Computed values

## LiBi2IrO6 (P21/c)
DFT (r2SCAN) results
absolute value of the spin moment μS at the Ir site (SOC included): 0.62 μB